DFT results

Compound; Symmetry; System; Theory; Result
Nb3Si2; P4/mbm; -3% biaxial strain in the (110) plane; DFT (r2SCAN); "lattice constant a 6.701 Å; lattice constant c 3.398 Å; density 7.298 g/cm³; mean distance to the nearest neighbour 2.503 Å; shortest distance from Si to its first shell of neighbours 2.344 Å; longest distance from Si to its first shell of neighbours 2.682 Å"
CaRhO6Br; P312; -2.4% biaxial strain in the (0001) plane; hybrid DFT (HSE06); "calculated smallest direct gap 2.988 eV; energy relative to the unstrained cell 17.68 meV/atom; mean in-plane stress, positive in tension -9.397 GPa"
CuNCO; P21/m; +1.5% biaxial strain in the (001) plane, other dimensions held; evGW@r²SCAN; calculated band gap 5.67 eV
Fe6InSn; P4/mmm; -; DFT (PBEsol); "density 9.062 g/cm³; mean distance to the nearest neighbour 2.564 Å; lattice constant a 4.197 Å; lattice constant c 5.916 Å; mean distance from the In site to its 8 nearest neighbours 2.575 Å"
Ba3SSe2; P-3m1; -; hybrid DFT (HSE06); "lattice constant a 4.633 Å; lattice constant c 11.36 Å; density 4.735 g/cm³; mean distance to the nearest neighbour 3.265 Å; shortest distance from Se to its first shell of neighbours 3.300 Å; longest distance from Se to its first shell of neighbours 3.301 Å"
BaSiS3; C2/m; -; hybrid DFT (HSE06); formation energy -1.48 eV per atom
UPdSb2; P4/nmm; +1% biaxial strain in the (001) plane; SevenNet-l3i5 (machine-learned potential); volume 23.2 Å³ per atom
Co7Al; Fm-3m; -0.8% biaxial strain in the (001) plane; v2-sregTM; "density of states within about 0.2 eV of the Fermi level 0.676 states/eV per atom; spin polarisation near the Fermi level -40.55 %; largest spin moment on one atom 1.652 μB"